Relaxed structures from a DFT study of Cr on Si's site at the Frank partial of interstitial type in Si (Fd-3m)

They can include metastable forms and reference structures, such as a clean host or a free molecule. Learned potentials proposed many of the starting structures, and made any amorphous part.

The defect in the dipole's cell (CrSi623, charge +2, net moment 2.1 μB), relaxed in r2SCAN:
624
Lattice="20.0514 -20.3168 -0.0005 20.2121 20.3168 -0.0013 0 0 15.3992" pbc="T T T"
Si 25.363 -12.393 0.022
Si 18.659 -9.751 0.02
Si 14.13 -9.155 0.007
Si 20.908 -9.004 0.038
Si 14.143 -6.763 0.044
Si 30.04 6.512 -0.003
Si 25.581 6.78 0.034
Si 18.804 9.022 0.036
Si 25.593 9.175 -0.001
Si 21.053 9.77 0.015
Si 14.336 12.398 0.017
Si 16.609 12.978 0
Si 25.378 -10.049 0.055
Si 27.665 -9.525 0.095
Si 27.659 -7.141 0.104
Si 20.933 -6.652 0.074
Si 29.926 -6.568 0.107
Si 23.214 -5.967 0.09
Si 16.379 -5.891 0.066
Si 29.949 -4.172 0.123
Si 23.26 -3.589 0.126
Si 16.392 -3.512 0.114
Si 25.555 -2.888 0.143
Si 11.804 -2.811 0.12
Si 18.672 -2.734 0.121
Si 21.057 2.751 0.118
Si 27.967 2.812 0.114
Si 23.341 3.529 0.106
Si 16.463 3.603 0.133
Si 23.345 5.91 0.059
Si 16.504 5.979 0.094
Si 9.78 6.557 0.128
Si 18.783 6.67 0.073
Si 12.047 7.137 0.113
Si 12.042 9.52 0.093
Si 14.328 10.053 0.054
Si 25.555 -0.464 0.247
Si 18.726 -0.362 0.183
Si 21.007 0.38 0.178
Si 14.174 2.894 0.163
Si 9.762 4.158 0.176
Si 27.859 0.287 0.313
Si 14.181 0.474 0.275
Si 11.917 -0.295 0.426
Cr 30.418 1.456 1.353
Si 8.291 -1.34 1.472
Si 6.002 -1.136 1.601
Si 33.583 -0.941 1.711
Si 5.94 1.126 1.664
Si 3.827 1.957 1.746
Si 37.762 1.984 1.744
Si 22.07 18.349 1.738
Si 19.705 -19.142 1.76
Si 17.568 -15.99 1.848
Si 6.385 -4.771 1.841
Si 8.502 -3.635 1.84
Si 35.714 -1.848 1.758
Si 33.074 1.358 1.78
Si 22.125 16.008 1.837
Si 19.922 19.165 1.76
Si 24.119 -16.06 1.877
Si 19.763 -15.197 1.864
Si 26.446 -13.252 1.946
Si 13.123 -13.122 1.88
Si 19.762 -12.864 1.903
Si 15.306 -12.191 1.897
Si 21.998 -12.136 1.922
Si 15.297 -9.842 1.93
Si 10.819 -9.568 1.894
Si 17.523 -8.998 1.949
Si 10.864 -7.187 1.889
Si 33.317 -4.737 1.894
Si 35.588 -4.178 1.873
Si 31.474 3.642 1.861
Si 6.366 4.738 1.903
Si 33.457 4.893 1.857
Si 28.857 7.199 1.891
Si 22.203 9.03 1.941
Si 28.905 9.587 1.889
Si 24.431 9.885 1.92
Si 17.705 12.159 1.918
Si 24.435 12.243 1.885
Si 19.939 12.887 1.896
Si 26.618 13.218 1.865
Si 13.253 13.252 1.942
Si 19.927 15.219 1.856
Si 28.744 -10.444 2.023
Si 22.024 -9.799 1.96
Si 24.302 -9.171 1.981
Si 31.001 -7.498 2.023
Si 24.329 -6.803 2.011
Si 17.534 -6.64 1.987
Si 26.616 -6.184 2.032
Si 12.986 -6.025 1.972
Si 19.796 -5.871 2.003
Si 12.974 -3.59 2.035
Si 19.828 -3.509 2.041
Si 15.236 -2.732 2.046
Si 24.502 2.746 2.034
Si 19.9 3.53 2.038
Si 26.77 3.597 2.02
Si 19.927 5.894 2
Si 26.739 6.038 1.96
Si 13.114 6.204 2.041
Si 22.191 6.668 1.979
Si 15.396 6.824 2.016
Si 8.7 7.492 2.038
Si 15.415 9.188 1.981
Si 17.689 9.821 1.957
Si 10.961 10.438 2.021
Si 26.672 -3.764 2.058
Si 28.972 -3.125 2.075
Si 22.119 -2.783 2.053
Si 22.158 -0.408 2.106
Si 17.583 0.424 2.115
Si 17.609 2.799 2.06
Si 10.796 3.153 2.135
Si 13.078 3.797 2.079
Si 15.313 -0.338 2.172
Si 24.436 0.351 2.152
Si 28.969 -0.649 2.307
Si 10.875 0.716 2.426
Si 8.818 -0.069 3.336
Si 31.046 0.173 3.338
Si 5.022 -1.928 3.548
Si 34.54 1.959 3.533
Si 36.716 1.188 3.637
Si 7.142 1.594 3.584
Si 20.729 -18.339 3.687
Si 32.535 -1.614 3.665
Si 2.865 -1.158 3.653
Si 36.807 -1.124 3.666
Si 2.819 1.157 3.67
Si 30.063 4.119 3.75
Si 18.897 18.362 3.68
Si 20.834 -15.997 3.784
Si 23.053 -15.26 3.804
Si 16.506 -15.212 3.79
Si 16.45 -12.89 3.821
Si 23.084 -12.945 3.844
Si 18.661 -12.086 3.834
Si 11.966 -10.213 3.824
Si 9.712 -6.538 3.804
Si 5.179 -4.218 3.756
Si 9.729 -4.146 3.788
Si 32.253 -3.901 3.829
Si 7.446 3.879 3.824
Si 34.559 4.25 3.796
Si 30.029 6.539 3.782
Si 32.141 7.739 3.807
Si 25.592 9.175 3.846
Si 27.752 10.242 3.812
Si 21.053 12.112 3.823
Si 27.793 12.611 3.794
Si 23.266 12.918 3.806
Si 16.612 12.975 3.832
Si 23.222 15.241 3.767
Si 16.627 15.296 3.784
Si 18.849 16.018 3.774
Si 25.365 -12.391 3.871
Si 25.38 -10.046 3.904
Si 18.664 -9.745 3.871
Si 27.666 -9.521 3.944
Si 14.13 -9.151 3.858
Si 20.913 -9 3.888
Si 14.144 -6.761 3.894
Si 20.938 -6.649 3.923
Si 23.219 -5.963 3.939
Si 16.38 -5.89 3.916
Si 27.96 2.825 3.941
Si 23.343 5.911 3.907
Si 16.504 5.979 3.943
Si 18.783 6.67 3.921
Si 25.578 6.781 3.882
Si 18.804 9.022 3.884
Si 12.042 9.521 3.943
Si 21.053 9.77 3.863
Si 14.328 10.051 3.904
Si 14.338 12.396 3.867
Si 27.661 -7.136 3.955
Si 29.924 -6.556 3.958
Si 29.94 -4.152 3.996
Si 23.267 -3.587 3.971
Si 16.392 -3.511 3.964
Si 25.562 -2.885 3.993
Si 11.803 -2.811 3.969
Si 18.673 -2.733 3.969
Si 18.728 -0.362 4.029
Si 21.01 0.38 4.022
Si 21.057 2.752 3.964
Si 14.174 2.894 4.012
Si 23.339 3.531 3.951
Si 16.462 3.603 3.982
Si 9.761 4.158 4.026
Si 9.78 6.557 3.978
Si 12.047 7.137 3.963
Si 25.598 -0.469 4.085
Si 14.179 0.474 4.124
Si 27.887 0.314 4.203
Si 11.915 -0.295 4.276
Si 8.288 -1.339 5.323
Si 31.444 1.398 5.376
Si 5.999 -1.138 5.452
Si 5.936 1.125 5.514
Si 33.721 1.173 5.513
Si 19.698 -19.141 5.601
Si 35.851 -1.945 5.608
Si 33.753 -1.092 5.564
Si 3.823 1.957 5.596
Si 37.754 1.989 5.579
Si 22.065 18.35 5.585
Si 19.912 19.163 5.604
Si 24.119 -16.061 5.726
Si 17.579 -15.988 5.708
Si 19.772 -15.198 5.719
Si 13.101 -13.179 5.73
Si 15.283 -12.211 5.747
Si 10.817 -9.565 5.746
Si 10.862 -7.185 5.739
Si 6.385 -4.77 5.69
Si 35.633 -4.246 5.726
Si 8.502 -3.634 5.69
Si 31.229 3.687 5.707
Si 33.337 4.817 5.707
Si 28.867 7.191 5.725
Si 28.907 9.581 5.729
Si 24.435 12.243 5.734
Si 19.941 12.884 5.745
Si 26.618 13.219 5.714
Si 19.929 15.216 5.703
Si 22.125 16.008 5.685
Si 26.445 -13.252 5.795
Si 19.764 -12.866 5.755
Si 21.998 -12.14 5.773
Si 15.288 -9.856 5.78
Si 22.019 -9.804 5.811
Si 24.295 -9.18 5.831
Si 17.516 -9.005 5.798
Si 17.531 -6.645 5.836
Si 12.985 -6.024 5.822
Si 33.341 -4.741 5.756
Si 6.365 4.738 5.753
Si 19.927 5.894 5.848
Si 26.741 6.043 5.807
Si 22.19 6.668 5.828
Si 22.203 9.03 5.79
Si 15.416 9.188 5.83
Si 17.69 9.824 5.804
Si 24.432 9.884 5.769
Si 17.704 12.163 5.761
Si 13.259 13.25 5.794
Si 28.745 -10.442 5.873
Si 31.004 -7.492 5.872
Si 24.316 -6.816 5.862
Si 26.597 -6.203 5.884
Si 19.795 -5.873 5.851
Si 26.636 -3.796 5.914
Si 12.973 -3.589 5.884
Si 19.829 -3.51 5.888
Si 22.121 -2.783 5.899
Si 15.235 -2.732 5.895
Si 22.163 -0.406 5.944
Si 24.502 2.749 5.876
Si 17.609 2.799 5.908
Si 19.899 3.53 5.886
Si 26.767 3.608 5.859
Si 13.078 3.797 5.928
Si 13.115 6.204 5.891
Si 15.397 6.824 5.866
Si 8.7 7.493 5.887
Si 10.961 10.441 5.869
Si 28.913 -3.152 5.957
Si 15.313 -0.337 6.02
Si 17.582 0.424 5.961
Si 24.443 0.352 5.982
Si 10.796 3.153 5.985
Si 28.844 -0.713 6.234
Si 10.871 0.715 6.277
Si 8.812 -0.068 7.188
Si 30.874 0.069 7.18
Si 5.018 -1.93 7.399
Si 7.131 1.593 7.438
Si 20.72 -18.342 7.537
Si 32.544 -1.586 7.468
Si 2.859 -1.16 7.503
Si 36.838 -1.137 7.536
Si 2.812 1.155 7.519
Si 36.81 1.177 7.527
Si 34.667 1.96 7.466
Si 18.921 18.353 7.545
Si 20.838 -16.001 7.638
Si 16.484 -15.212 7.631
Si 5.181 -4.221 7.607
Si 9.728 -4.145 7.639
Si 29.974 4.183 7.637
Si 34.528 4.251 7.624
Si 27.794 12.608 7.641
Si 23.223 15.239 7.616
Si 18.862 16.01 7.629
Si 23.055 -15.264 7.657
Si 16.444 -12.892 7.668
Si 23.083 -12.949 7.695
Si 25.363 -12.394 7.721
Si 18.656 -12.09 7.682
Si 11.966 -10.218 7.672
Si 18.659 -9.749 7.72
Si 14.127 -9.153 7.707
Si 20.908 -9.004 7.738
Si 14.143 -6.762 7.743
Si 9.712 -6.536 7.654
Si 32.256 -3.876 7.669
Si 7.444 3.877 7.674
Si 30.003 6.57 7.656
Si 25.579 6.784 7.73
Si 32.134 7.736 7.654
Si 18.806 9.023 7.732
Si 25.591 9.177 7.696
Si 21.056 9.769 7.714
Si 27.754 10.239 7.659
Si 21.054 12.111 7.674
Si 14.341 12.393 7.72
Si 23.268 12.916 7.657
Si 16.62 12.955 7.691
Si 16.646 15.269 7.653
Si 25.378 -10.049 7.754
Si 27.664 -9.525 7.794
Si 27.659 -7.142 7.805
Si 20.931 -6.654 7.773
Si 29.925 -6.563 7.811
Si 23.21 -5.969 7.79
Si 16.378 -5.891 7.764
Si 29.943 -4.166 7.847
Si 23.253 -3.593 7.824
Si 16.392 -3.512 7.812
Si 25.539 -2.888 7.845
Si 11.803 -2.81 7.82
Si 18.672 -2.734 7.817
Si 21.056 2.752 7.812
Si 27.915 2.827 7.802
Si 23.338 3.53 7.797
Si 16.465 3.603 7.832
Si 23.344 5.911 7.755
Si 16.506 5.979 7.793
Si 9.779 6.555 7.827
Si 18.785 6.67 7.771
Si 12.046 7.135 7.811
Si 12.042 9.518 7.791
Si 14.328 10.049 7.754
Si 25.533 -0.466 7.948
Si 18.728 -0.362 7.874
Si 21.008 0.38 7.863
Si 14.175 2.894 7.862
Si 9.76 4.157 7.875
Si 14.181 0.474 7.973
Si 11.916 -0.295 8.125
Si 27.79 0.307 8.074
Si 8.282 -1.341 9.174
Si 31.381 1.364 9.155
Si 5.993 -1.138 9.303
Si 33.73 -1.106 9.402
Si 5.92 1.125 9.37
Si 33.661 1.157 9.35
Si 22.072 18.348 9.443
Si 19.727 -19.144 9.476
Si 17.569 -15.987 9.549
Si 6.386 -4.777 9.543
Si 8.5 -3.636 9.541
Si 35.836 -1.945 9.46
Si 3.803 1.953 9.456
Si 37.795 1.988 9.471
Si 31.207 3.659 9.528
Si 33.318 4.801 9.548
Si 22.13 16.006 9.538
Si 19.923 19.161 9.469
Si 24.119 -16.066 9.578
Si 19.764 -15.199 9.565
Si 26.443 -13.255 9.645
Si 13.094 -13.191 9.573
Si 19.761 -12.868 9.604
Si 15.275 -12.218 9.594
Si 21.995 -12.143 9.623
Si 15.283 -9.862 9.629
Si 10.817 -9.565 9.594
Si 17.511 -9.01 9.648
Si 10.863 -7.186 9.589
Si 33.332 -4.736 9.597
Si 35.627 -4.247 9.573
Si 6.364 4.735 9.603
Si 28.847 7.218 9.588
Si 22.205 9.03 9.643
Si 28.898 9.596 9.591
Si 24.435 9.883 9.623
Si 17.71 12.152 9.619
Si 24.436 12.241 9.587
Si 19.944 12.881 9.597
Si 26.623 13.209 9.569
Si 13.256 13.253 9.641
Si 19.936 15.213 9.558
Si 28.744 -10.447 9.722
Si 22.015 -9.808 9.66
Si 24.291 -9.185 9.681
Si 31.005 -7.505 9.719
Si 24.31 -6.822 9.711
Si 17.526 -6.649 9.686
Si 26.591 -6.21 9.731
Si 12.985 -6.025 9.671
Si 19.788 -5.878 9.701
Si 12.974 -3.589 9.734
Si 19.82 -3.515 9.739
Si 15.237 -2.732 9.745
Si 24.483 2.747 9.733
Si 19.905 3.531 9.739
Si 26.741 3.608 9.716
Si 19.93 5.896 9.7
Si 26.732 6.046 9.662
Si 13.115 6.204 9.74
Si 22.195 6.667 9.68
Si 15.397 6.822 9.715
Si 8.698 7.489 9.737
Si 15.417 9.185 9.681
Si 17.692 9.816 9.657
Si 10.961 10.433 9.718
Si 26.625 -3.804 9.758
Si 28.903 -3.167 9.798
Si 22.106 -2.787 9.75
Si 22.13 -0.411 9.801
Si 17.587 0.424 9.811
Si 24.391 0.35 9.84
Si 17.613 2.8 9.76
Si 10.797 3.152 9.834
Si 13.078 3.797 9.778
Si 15.316 -0.337 9.869
Si 28.818 -0.729 10.056
Si 10.875 0.715 10.125
Si 8.816 -0.069 11.033
Si 30.844 0.076 11
Si 5.017 -1.929 11.253
Si 32.515 -1.581 11.313
Si 7.139 1.594 11.28
Si 34.607 1.947 11.316
Si 20.702 -18.344 11.426
Si 2.858 -1.159 11.363
Si 36.818 -1.137 11.39
Si 2.799 1.155 11.392
Si 36.764 1.177 11.381
Si 18.906 18.356 11.4
Si 20.832 -16.003 11.485
Si 23.051 -15.266 11.504
Si 16.477 -15.218 11.476
Si 23.079 -12.952 11.545
Si 16.438 -12.897 11.514
Si 18.651 -12.094 11.531
Si 11.966 -10.221 11.519
Si 9.713 -6.539 11.505
Si 5.179 -4.22 11.458
Si 9.729 -4.147 11.489
Si 32.248 -3.876 11.515
Si 7.446 3.878 11.524
Si 29.976 4.17 11.469
Si 34.521 4.243 11.461
Si 30.007 6.559 11.497
Si 32.133 7.732 11.498
Si 27.76 10.23 11.529
Si 21.053 12.111 11.528
Si 27.797 12.602 11.504
Si 23.266 12.918 11.509
Si 16.618 12.957 11.541
Si 23.221 15.241 11.472
Si 16.644 15.272 11.499
Si 18.859 16.012 11.478
Si 25.36 -12.397 11.57
Si 25.374 -10.054 11.603
Si 18.655 -9.753 11.569
Si 27.661 -9.53 11.642
Si 14.126 -9.155 11.556
Si 20.904 -9.009 11.587
Si 14.143 -6.764 11.593
Si 20.926 -6.658 11.622
Si 23.204 -5.976 11.638
Si 16.378 -5.892 11.615
Si 27.917 2.812 11.639
Si 23.347 5.911 11.612
Si 16.506 5.979 11.644
Si 18.785 6.671 11.623
Si 25.583 6.78 11.59
Si 18.805 9.023 11.588
Si 25.595 9.174 11.554
Si 12.043 9.517 11.641
Si 21.055 9.769 11.565
Si 14.328 10.049 11.603
Si 14.34 12.394 11.566
Si 27.654 -7.149 11.652
Si 29.922 -6.579 11.654
Si 29.936 -4.188 11.681
Si 23.244 -3.6 11.671
Si 16.391 -3.513 11.664
Si 25.528 -2.901 11.69
Si 11.804 -2.811 11.669
Si 18.671 -2.734 11.67
Si 18.724 -0.363 11.732
Si 21.002 0.38 11.726
Si 21.059 2.752 11.671
Si 14.175 2.894 11.712
Si 23.342 3.531 11.66
Si 16.465 3.603 11.682
Si 9.761 4.157 11.725
Si 9.78 6.555 11.677
Si 12.047 7.135 11.662
Si 25.507 -0.478 11.783
Si 14.183 0.474 11.823
Si 27.756 0.283 11.889
Si 11.918 -0.295 11.974
Si 8.291 -1.339 13.021
Si 31.317 1.34 12.997
Si 6.003 -1.138 13.151
Si 5.942 1.125 13.215
Si 33.603 1.17 13.227
Si 35.805 -1.936 13.313
Si 33.693 -1.094 13.254
Si 3.83 1.956 13.3
Si 22.058 18.353 13.298
Si 19.903 19.164 13.326
Si 19.651 -19.141 13.351
Si 24.119 -16.061 13.427
Si 17.565 -15.994 13.393
Si 19.761 -15.205 13.412
Si 13.094 -13.191 13.419
Si 15.276 -12.218 13.442
Si 10.82 -9.571 13.444
Si 10.864 -7.189 13.44
Si 6.386 -4.77 13.391
Si 33.335 -4.737 13.436
Si 35.625 -4.242 13.418
Si 8.503 -3.634 13.39
Si 37.689 1.981 13.36
Si 31.221 3.644 13.352
Si 33.325 4.801 13.39
Si 24.436 12.243 13.437
Si 19.94 12.886 13.449
Si 26.618 13.219 13.417
Si 19.926 15.219 13.412
Si 22.121 16.01 13.39
Si 26.445 -13.253 13.495
Si 19.755 -12.873 13.452
Si 21.99 -12.148 13.472
Si 15.284 -9.862 13.478
Si 22.01 -9.814 13.509
Si 24.285 -9.194 13.53
Si 17.512 -9.009 13.497
Si 17.528 -6.648 13.536
Si 12.986 -6.026 13.521
Si 6.365 4.737 13.452
Si 26.749 6.035 13.519
Si 22.191 6.667 13.531
Si 28.884 7.167 13.461
Si 22.204 9.03 13.493
Si 15.416 9.188 13.531
Si 28.916 9.565 13.458
Si 17.689 9.825 13.511
Si 24.432 9.885 13.472
Si 17.703 12.165 13.476
Si 13.255 13.253 13.488
Si 28.744 -10.444 13.572
Si 31.005 -7.502 13.569
Si 24.3 -6.834 13.56
Si 26.577 -6.23 13.58
Si 19.791 -5.877 13.552
Si 26.602 -3.834 13.603
Si 12.973 -3.59 13.584
Si 19.824 -3.513 13.591
Si 28.872 -3.221 13.623
Si 22.115 -2.786 13.603
Si 15.236 -2.732 13.596
Si 24.506 2.745 13.593
Si 17.609 2.799 13.61
Si 19.9 3.53 13.59
Si 26.781 3.598 13.566
Si 13.079 3.797 13.628
Si 19.928 5.894 13.551
Si 13.115 6.204 13.591
Si 15.397 6.824 13.565
Si 8.7 7.491 13.587
Si 10.962 10.435 13.569
Si 22.144 -0.41 13.658
Si 15.313 -0.337 13.721
Si 17.583 0.424 13.665
Si 24.417 0.351 13.698
Si 10.798 3.153 13.684
Si 28.776 -0.81 13.809
Si 10.877 0.716 13.975
Si 30.743 -0.029 14.785
Si 8.821 -0.07 14.884
Si 5.024 -1.928 15.098
Si 7.146 1.594 15.133
Si 20.73 -18.34 15.244
Si 32.481 -1.582 15.172
Si 2.867 -1.158 15.205
Si 36.785 -1.124 15.244
Si 2.82 1.156 15.222
Si 20.833 -15.999 15.334
Si 16.491 -15.223 15.321
Si 5.179 -4.218 15.306
Si 9.729 -4.146 15.338
Si 36.613 1.185 15.283
Si 34.394 1.935 15.278
Si 34.536 4.238 15.297
Si 27.793 12.61 15.345
Si 23.222 15.241 15.317
Si 18.844 16.021 15.332
Si 18.88 18.366 15.255
Si 23.051 -15.262 15.355
Si 16.439 -12.898 15.363
Si 23.082 -12.947 15.394
Si 18.652 -12.093 15.38
Si 11.967 -10.221 15.371
Si 9.713 -6.538 15.353
Si 32.262 -3.88 15.357
Si 7.446 3.88 15.373
Si 30.099 4.07 15.37
Si 32.144 7.728 15.352
Si 27.753 10.241 15.366
Si 21.053 12.112 15.376
Si 23.266 12.919 15.357
Si 16.622 15.3 15.365
